Calculated properties

Crystal	Symmetry	Method	Remark	Magnetic moment [μB/atom]
rhombohedral K2P	R-3m	r²SCAN+rVV10	-	0.0
trigonal Ta3Ni2Ga	P-3m1	r2SCAN	-	0.0
trigonal VCrAl	P3m1	r2SCAN	-	0.0
Be2V(PO4)2	P-3	r²SCAN+U	-	0.0
monoclinic BiSc2O5	Pc	r²SCAN+rVV10	-	0.0
MnIrSi	Pnma	r2SCAN	-	0.0
tetragonal BaSrTc2O6	I4/mmm	HSE06	-	0.0
rhombohedral Cu2FeRh3O7	R3m	HSE06	the magnetic order is undecided	0.0
tetragonal Cs2MnGaO4(OH)4	I-4	r²SCAN+rVV10	-	0.0
tetragonal Co2Ti4N3	P4/mmm	PBEsol	-	0.0
monoclinic Nd2PdPb	C2/c	r2SCAN	4f moments left out	0.0
HgSc5Cr5F30	I-4	r²SCAN+U	the magnetic order is undecided	0.1